At the SevenNet-l3i5 (machine-learned potential) level, trigonal ordered Mg0.5Zn0.5S0.75Se0.25 [P3m1] shows a formation energy of -1.08 eV per atom. According to optB88-vdW, 1T-PtSe2 (remark: doubtful: it includes the strain energy of another functional's geometry) has a formation energy of -0.35 eV per atom. According to PW91, wurtzite MgSe has a formation energy of -1.34 eV per atom. Measurements on MgSe (phase not stated) find a formation enthalpy of -272.9 kJ/mol, or -1.414 eV/atom. At the GGA-PBEsol level, monoclinic YScGa4N6 [Cm] shows a formation energy of -0.95 eV per atom. According to PET-OMat-S (machine-learned potential), orthorhombic NiPt2Pd3Si3 [Amm2] has a formation energy of -0.66 eV per atom. According to PBE+D3, monoclinic MgZn2Cd3O6 [Cm] has a formation energy of -1.42 eV per atom. According to RPBE+D3, orthorhombic ordered In0.5Al0.5P0.25Sb0.75 [Pmm2] (remark: doubtful: it includes the strain energy of another functional's geometry) has a formation energy of -0.19 eV per atom. At the SevenNet-l3i5 (machine-learned potential) level, monoclinic CaZrCo4Si4 [C2/m] shows a formation energy of -0.73 eV per atom. At the GGA-PBEsol level, orthorhombic ordered ZrSi0.5Ge0.5O4 [Pmmm] shows a formation energy of -2.69 eV per atom. At the PET-OMAD-S+D3(BJ) (machine-learned potential) level, trigonal In6Sb3PAs2 [P3m1] shows a formation energy of -0.03 eV per atom. According to r²SCAN, monoclinic ordered Al0.5Ga0.5P [Cm] has a formation energy of -0.40 eV per atom. At the PET-MAD-S 1.6 (machine-learned potential) level, NbWMoReS8 [Pmm2] (remark: doubtful: it includes the strain energy of another functional's geometry) shows a formation energy of -0.90 eV per atom. According to GGA-PBEsol, orthorhombic Hf3CN2 [Immm] (remark: doubtful: it includes the strain energy of another functional's geometry) has a formation energy of -1.85 eV per atom. At the GGA-PBEsol level, a sheet of GaBiSb6Se4Te8 shows a formation energy of -0.16 eV per atom. At the GGA-PBEsol level, tetragonal ordered Zr0.2Ti0.8N [I4/m] shows a formation energy of -1.88 eV per atom. At the vdW-DF-C09 level, orthorhombic NbMoPd2Si2 [Pmn2_1] (remark: doubtful: it includes the strain energy of another functional's geometry) shows a formation energy of -0.54 eV per atom. At the RPBE level, ceria (CeO2) shows a formation energy of -3.29 eV per atom. In experiments on it, the formation enthalpy is -1089 kJ/mol, or -3.762 eV/atom (fluorite, 298 K). According to DFT-LDA, trigonal NbVC [P3m1] (remark: doubtful: it includes the strain energy of another functional's geometry) has a formation energy of -0.46 eV per atom. At the DFT-LDA level, orthorhombic In2AlAs2Sb [Imm2] (remark: doubtful: it includes the strain energy of another functional's geometry) shows a formation energy of -0.20 eV per atom. At the GGA-PBE level, C40 NbGe2 (remark: doubtful: it includes the strain energy of another functional's geometry) shows a formation energy of -0.32 eV per atom. When NbGe2 (P6222) is measured, the formation enthalpy is -87.1 kJ/mol (hexagonal, 298 K, derived from disproportionation temperature and thermodynamic data). According to LAK, Al5P2As2Sb [Imm2] (remark: doubtful: it includes the strain energy of another functional's geometry) has a formation energy of -0.54 eV per atom. At the PW91 level, monoclinic ordered NaAgSb2Se3.5S0.5 [Cm] (remark: doubtful: it includes the strain energy of another functional's geometry) shows a formation energy of -0.43 eV per atom. At the PET-MAD-S 1.6 (machine-learned potential) level, monoclinic ordered Zr0.5Ti0.5Ge0.5Si1.5 [C2] shows a formation energy of -0.46 eV per atom. At the PET-MAD-S 1.6 (machine-learned potential) level, rhombohedral ordered ZnSe0.4Te0.6 [R3m] shows a formation energy of -0.68 eV per atom. At the GGA-PBEsol level, LiNbO3 [C2/m] shows a formation energy of -2.63 eV per atom. In experiments on LiNbO3 (R3c), the formation enthalpy is -1338 kJ/mol. At the GGA-PBEsol level, YAu4In [F-43m] (remark: doubtful: it includes the strain energy of another functional's geometry) shows a formation energy of -0.47 eV per atom. At the optB86b-vdW level, a sheet of monoclinic ordered WSe0.25Te1.75 [Pm] (1 monolayer) (remark: doubtful: it includes the strain energy of another functional's geometry) shows a formation energy of -0.06 eV per atom. At the MACE-MPA-0+D3(BJ) (machine-learned potential) level, monoclinic W2MoS5Se [Cm] shows a formation energy of -0.90 eV per atom. At the GGA-PBE level, cubic V3MoCo4Si4 [P-43m] shows a formation energy of -0.48 eV per atom. At the GGA-PBE level, a sheet of ordered Hf0.5Zr0.5S2 (remark: doubtful: it includes the strain energy of another functional's geometry) shows a formation energy of -1.56 eV per atom. According to PET-MAD-S 1.6 (machine-learned potential), a sheet of monoclinic ordered Hf0.5Zr0.5Se1.5Te0.5 [Pm] (1 monolayer) (remark: doubtful: it includes the strain energy of another functional's geometry) has a formation energy of -1.40 eV per atom. At the GGA-PBE level, orthorhombic TiMoP2 [Imm2] shows a formation energy of -0.93 eV per atom.